Computed values

When substitutional Zr on the Dy site (ZrDy) in C-type dysprosium(III) oxide (Wyckoff 8a site, 6-fold coordinated by O, mean neighbour distance 2.28 Å) is calculated with r²SCAN, the distance from the Zr atom to its nearest neighbour, O (charge 0) is 2.22 Å and the displacement of the Zr atom from the lattice site (charge 0) is 0.01 Å.